Crystal & Symmetry & System & Theory & Remark & Result \\
\hline
amorphous Ga$_2$O$_3$ (a-Ga$_2$O$_3$) & - & O atom (bonded to 3 Ga; 2.92 Å from the defect) at interstitial H (charge +1; as a hydroxyl; nearest metals Ga at 2.4 Å, Ga at 2.5 Å, Ga at 3.0 Å, Ga at 3.1 Å and Ga at 3.2 Å) & HSE06 on r2SCAN geometries & such values missed their lab check; a learned potential made the glass & quadrupole coupling C_Q of ¹⁷O 4.51 MHz \\
gaseous MgCpPh & - & name: (cyclopentadienyl)(phenyl)magnesium & ωB97M-V//ωB97X-D3(BJ) & - & change in the cation's energy on relaxing from the neutral's geometry -0.75 eV \\
initially bare tetragonal SrTiO3(001), SrO-ended, after replacing 7.4 O per nm² by S & - & cell area 1.21 nm² & r2SCAN+rVV10 & a rebuilt layer, which a real surface needn't reach & mean Bader charge (added S bonded to 4 Sr and 1 Ti) -1.30 e; mean S-Ti bond length (added S bonded to 4 Sr and 1 Ti) 2.513 Å; mean S-Sr bond length (added S bonded to 4 Sr and 1 Ti) 2.823 Å \\
Si & - & nearest-neighbor S$_\text{Si}$–V$_\text{Si}$ pair, ground-state configuration in each charge state & DFT-r2SCAN & - & relaxation volume (charge -1, Fermi level at the valence band top) -18.2 Å³; relaxation volume (charge -1, Fermi level at the conduction band bottom) -15.3 Å³; slope of the formation energy with tensile biaxial strain in the (001) plane (charge -1, Fermi level at the valence band top, minimum over orientations) 112 meV/%; slope of the formation energy with tensile biaxial strain in the (001) plane (charge -1, Fermi level at the valence band top, maximum over orientations) 194 meV/%; slope of the formation energy with tensile strain under uniaxial stress along [110] (charge -1, Fermi level at the valence band top, minimum over orientations) 18 meV/%; slope of the formation energy with tensile strain under uniaxial stress along [110] (charge -1, Fermi level at the valence band top, maximum over orientations) 164 meV/% \\
Al1 N1 & - & Hg$_\text{Al}$, charge +1, spin 1, about Cs symmetry, nucleus: Al with 4 N at 1.87 to 1.89 Å, 1.89 Å from the atom with the most spin, mean of 2 alike & DD-PBE0 on HSE06 geometries & the isotropic part lacks core polarization & isotropic ²⁷Al hyperfine coupling a -12.1 MHz; axial ²⁷Al hyperfine coupling b (A∥ = a + 2b) 0.42 MHz \\
amorphous In-Ga-Zn-O (In:Ga:Zn = 10:1:1) & - & Zn atom (neighbours O at 1.93, 1.97, 2.01 and 2.02 Å; nearest metal In at 3.07 Å; 2.23 Å from the defect) at an O vacancy (charge +2; the missing O was bonded to 2 In and 1 Zn; nearest metals Zn at 2.2 Å, In at 2.3 Å, In at 2.9 Å, Ga at 3.0 Å and In at 3.6 Å) & HSE06 ΔSCF on r2SCAN geometries & not checked against measurements; a learned potential made the glass; without the cell's charged background, about 0.2 eV higher per unit of positive charge & core-level Zn 2p binding-energy shift (relative to its element's mean in the defect-free film) 0.03 eV \\
decomposition of H$_2$O* to OH* + H* over Ir(111) in the presence of coadsorbed cyclopentadienyl (Cp) at 1.9 nm⁻² & - & A = 1.61 nm² & rev-vdW-DF2 & the layer has a lower arrangement that the search missed; counts from the reactant's rearranged layer; the top may be too high, as its layer is in a higher form than the reactant's & O-H distance in the transition state (breaking bond) 1.43 Å; magnitude of the transition state's imaginary frequency (rigid slab) 1041 cm-1; net Bader charge on the adsorbate in the transition state -0.24 e; zero-point correction to the forward barrier -0.16 eV \\
gold interstitial in amorphous Si$_3$N$_4$ & - & charge state +3, averaged over the lowest-energy site in each cell & DFT-r2SCAN & this method missed its lab check; a learned potential made the glass; charge or spin leaves the guest in some cells; the guest binds to a flaw of the glass in some cells & distance from Au to its nearest atom 2.07 Å \\
monoclinic HfO$_2$ & - & nearest-neighbor La$_\text{Hf}$–W$_\text{Hf}$ pair, charge +2, spin 1/2, about C1 symmetry, nucleus: W with 7 O at 1.83 to 2.23 Å, part of the defect, 4.6 Å from the atom with the most spin & r2SCAN on HSE06 geometries & - & net spin on the atom (in its Voronoi cell) 0.000 electrons \\
cleavage of the In–O bond by aqueous OH⁻ in the InCl$_2$(H$_2$O)-OIn(OH)$_2$(H$_2$O) cluster model of In$_2$O$_3$ & - & 1 M etchant, +3 explicit H2O, hydrolytic cleavage & ωB97M-V/SMD//B3LYP-D4 & this method missed its lab check; the metal has fewer neighbors than in many solids, so may react far more easily than its film; the metal may hold too few waters; ωB97M-V's barriers on metals are below measured ones; forms with a further bridge, which can be much lower, were left out & gas-phase electronic part of the Gibbs energy barrier at 25 °C 43.3 kJ/mol; continuum solvation part of the Gibbs energy barrier at 25 °C -8.3 kJ/mol; zero-point part of the Gibbs energy barrier at 25 °C -4.8 kJ/mol; thermal enthalpy part of the Gibbs energy barrier at 25 °C 0.0 kJ/mol; entropic (-TΔS) part of the Gibbs energy barrier at 25 °C -1.4 kJ/mol \\
amorphous indium gallium oxide with an atomic In:Ga ratio of 1:2 & - & Ga atom (bonded to 5 O at 1.84 to 2.22 Å), pristine structure from quench run 4 & LAK on r2SCAN geometries & such values missed their lab check; a learned potential made the glass & quadrupole coupling C_Q of ⁷¹Ga -17.7 MHz \\
thermal atomic layer deposition of ruthenium on Ru(0001) from ruthenium acetylacetonate (Ru(acac)3) and HCHO & - & doses: 10 Pa for 2 s then 100 Pa for 10 s, with 5 s purges, acac: acetylacetonate & a mean-field microkinetic model on optB88-vdW//rev-vdW-DF2 (worse than guessing on published processes) & this model missed its lab check; the model has no sink for the precursor's carbon, so any that stays limits growth; no growth of Ru, with solid C favoured; that may be false, as this functional puts deposition too far uphill & net Ru growth per cycle (400 °C) 0.021 atoms/nm² \\
bare θ-TaN(0001), ending in Ta & - & F atom (in F4Mo; bonded to Mo; one of 2 alike) of reacted MoF6 (split into F4Mo (on Ta) and 2 × F (on Ta)), 1.12 nm⁻² coverage & r2SCAN+rVV10 & the surface is metastable, as it has a lower form; other products may be lower & bond length F-Mo 1.86 Å; height above the adsorbate-free surface's top heavy atom 3.2 Å \\
hexagonal La2O3 & P-3m1 & Ge on La's site, net spin 1 μB at charge -2 and 0 μB at charge -3 & HISS & one charge is never the lowest (negative U); it has rearranged away from the named sites; such values missed their lab check & relaxation energy (charge -2, from the geometry of charge -3) 0.95 eV; Huang Rhys factor (charge -2, from the geometry of charge -3) 37; effective phonon energy (charge -2, along the -2/-3 configuration coordinate) 20 meV; relaxation energy (charge -3, from the geometry of charge -2) 1.00 eV; Huang Rhys factor (charge -3, from the geometry of charge -2) 36; effective phonon energy (charge -3, along the -2/-3 configuration coordinate) 22 meV \\
Ru1 Ti1 & Pm$\bar{3}$m, cubic & Be$_\text{Ru}$ & PBEsol on r2SCAN geometries & not checked against measurements & solution energy (against bulk Be and bulk Ru) 1.44 eV \\
Ga_Hf near the a-HfO$_2$/a-InGa$_3$Zn$_2$O$_8$ interface & - & layer: amorphous HfO$_2$, distance from interface 1: 0.5 Å, bonded atoms: 6 O & DFT-HSE06 & one site in one model; not converged with the cell's size; this method missed its lab check & vertical level above valence band of amorphous InGa3Zn2O8 (charge 0 to -1) 2.79 eV; relaxation energy after the vertical transition (charge 0 to -1) 1.57 eV; mass-weighted displacement ΔQ between the charge states (0/-1) 6.1 amu^½ Å \\